| Crystal | Space group | Case | Functional | Remark | Result |
|---|---|---|---|---|---|
| tetragonal YAu<sub>2</sub>SnAl | P4/nmm | - | MS-B86bl | doubtful | density of states N(E) averaged over approximately E<sub>F</sub> ± 0.2 eV 0.275 states/eV per atom |
| tetragonal Ti<sub>8</sub>Ir | I4/mmm | under an applied pressure of 12 GPa | LDA | - | density of states N(E) averaged over approximately E<sub>F</sub> ± 0.2 eV 1.638 states/eV per atom |
| hexagonal USi<sub>2</sub> (uranium disilicide) | P6/mmm | - | PET-OMat-S (machine-learned potential) | doubtful: it relaxed to a cell whose proportions differ from the given one's by over 8%; without LO-TO splitting | highest phonon wavenumber at q = 0 (without LO–TO splitting) 307 cm⁻¹ |
| tetragonal FeAl<sub>4</sub> | I4/m | - | r²SCAN | - | V/N 14 Å³/atom |
| cubic RuRhP | F-43m | - | HSE06 | - | calculated energy gap 0.0 eV |
| tetragonal RhNi<sub>3</sub>Pd<sub>2</sub> | P4/mmm | - | r²SCAN | - | V/N 13 Å³/atom |
| rhombohedral InB<sub>4</sub>NP<sub>4</sub> | R3m | - | LDA | - | density of states N(E) averaged over approximately E<sub>F</sub> ± 0.2 eV 0.134 states/eV per atom |
| MnSnSe4 | P2/m | spins up-up-down-down | HSE06 | - | calculated energy gap 0.0 eV |
| trigonal Zr<sub>3</sub>Pt<sub>2</sub>NiGe<sub>3</sub> | P3m1 | biaxially strained by +1% in the (11-20) plane | PBEsol | - | directionally averaged hole effective mass (harmonic mean) 0.501 m0; ΔE vs. the undeformed cell 2.963 meV atom⁻¹; average in-plane stress (tensile positive) 2.548 GPa |
| CaIn2SrCl6 | R3 | - | PET-OMAD-S (machine-learned potential) | - | G<sub>VRH</sub> 7.03 GPa; Young's modulus E in the Hill approximation 18.92 GPa; elastic stiffness c11 34.33 GPa; elastic stiffness c12 23.44 GPa; elastic stiffness c13 15.83 GPa; elastic stiffness c33 19.87 GPa |
| monoclinic PNO<sub>2</sub>F<sub>6</sub> | C2/m | biaxially strained by -1% in the (001) plane | BLYP+D3(BJ) | - | calculated energy gap 2.9 eV |
| rhombohedral Sb<sub>4</sub>MnSe<sub>8</sub> | R-3m | - | PBEsol | - | crystallographic density D<sub>x</sub> 6.020 g cm⁻³; average nearest-neighbour interatomic distance 2.692 angstrom; lattice constant a 7.781 angstrom; c 18.52 angstrom; average distance from the Sb site to its 6 nearest neighbors 2.824 angstrom |
| cubic In<sub>4</sub>SnS<sub>4</sub> | Pa-3 | same cell size and shape as In<sub>4</sub>SnSe<sub>4</sub> | HSE06 | - | calculated energy gap 1.8 eV |
| monoclinic Ga<sub>6</sub>PAs<sub>5</sub> | C2 | +1% uniaxial strain parallel to [100] | HSE06 | - | V/N 23 Å³/atom |
| orthorhombic Al<sub>4</sub>NBi<sub>3</sub> | Amm2 | under an applied pressure of 4 GPa | r²SCAN | - | density of states N(E) averaged over approximately E<sub>F</sub> ± 0.2 eV 0.389 states/eV per atom |
| tetragonal Lu<sub>3</sub>Ru<sub>2</sub>Pt | P4/mmm | - | PBEsol | - | density of states N(E) averaged over approximately E<sub>F</sub> ± 0.2 eV 0.441 states/eV per atom |
| tetragonal In<sub>4</sub>Al<sub>2</sub>Sb<sub>3</sub>As<sub>3</sub> | P-4m2 | biaxially strained by +2.4% in the (001) plane | PBEsol | - | V/N 30 Å³/atom |
| MgY2Ni4Si3 | P-4m2 | +1% biaxial strain in the (110) plane | r²SCAN | - | relative change in the (110) interplanar spacing -0.947 % |
| trigonal Ru<sub>3</sub>Cu<sub>2</sub>Co<sub>7</sub> | P3m1 | - | PET-OMat-S (machine-learned potential) | - | G<sub>VRH</sub> 94.53 GPa; Young's modulus E in the Hill approximation 242.3 GPa; elastic stiffness c11 335.9 GPa; elastic stiffness c12 133.4 GPa; elastic stiffness c13 101.6 GPa; elastic stiffness c33 321.2 GPa |
| monoclinic TlAsP<sub>2</sub>Se<sub>6</sub> | P2<sub>1</sub> | - | MN15 | - | calculated energy gap 3.2 eV |
| monoclinic Ru<sub>2</sub>Co<sub>3</sub>Ni | Pm | under an applied pressure of 1.5 GPa | PBEsol | - | density of states N(E) averaged over approximately E<sub>F</sub> ± 0.4 eV 1.282 states/eV per atom; degree of spin polarisation around E<sub>F</sub> -11.06 %; max. atomic spin moment m<sub>s</sub> 1.607 Bohr magnetons |
| monoclinic Sr<sub>2</sub>CdGeN | P2<sub>1</sub>/m | biaxially strained by -2% in the (001) plane | PET-MAD-S 1.6 (machine-learned potential) | - | V/N 24 Å³/atom |
| orthorhombic SrCuMnGe<sub>2</sub> | F222 | ordered I-4m2 structure | HSEsol | - | calculated energy gap 0.0 eV |
| orthorhombic ordered Cd<sub>0.5</sub>Zn<sub>0.5</sub>O | Pmmn | - | MACE-MPA-0 (machine-learned potential) | - | V/N 12 Å³/atom |
| rhombohedral CsLaSTe | R3m | biaxially strained by -1.2% in the (0001) plane | HSE06 | - | V/N 37 Å³/atom |
| orthorhombic InCrFBrCl | Pmm2 | non-spin-polarized | PBEsol | - | density of states N(E) averaged over approximately E<sub>F</sub> ± 0.2 eV 1.645 states/eV per atom; energy relative to the FM-initialized state 2004 meV per Cr atom |
| monoclinic Ru<sub>2</sub>CuAl<sub>6</sub> | C2/m | ordered C2/m structure | PBEsol | - | formation energy per atom -0.2 eV atom⁻¹ |
| trigonal MoNbSeTe<sub>3</sub> | P3m1 | same cell size and shape as MoVSeTe<sub>3</sub> | r2SCAN+rVV10 | - | density of states N(E) averaged over approximately E<sub>F</sub> ± 0.4 eV 0.328 states/eV per atom; degree of spin polarisation around E<sub>F</sub> -20.07 %; max. atomic spin moment m<sub>s</sub> 0.594 Bohr magnetons |
| cubic Hf<sub>4</sub>Se | Pm-3m | - | r²SCAN | - | bulk modulus B 123 GPa |
| B20 PtAl | - | +1.5% uniaxial strain parallel to [110] | HSE06 | - | density of states N(E) averaged over approximately E<sub>F</sub> ± 0.2 eV 0.156 states/eV per atom; ΔE vs. the undeformed cell 2.160 meV atom⁻¹; uniaxial tensile stress (negative in compression) 3.247 GPa |
| cubic CoPt<sub>7</sub> | Fm-3m | biaxially strained by +1% in the (001) plane | SevenNet-0 (machine-learned potential) | - | ΔE vs. the undeformed cell 1.204 meV atom⁻¹; average in-plane stress (tensile positive) 1.223 GPa |
| monoclinic Tl<sub>2</sub>TaCl<sub>2</sub>Br<sub>4</sub> | C2/m | - | PBEsol | - | formation energy per atom -1.1 eV atom⁻¹ |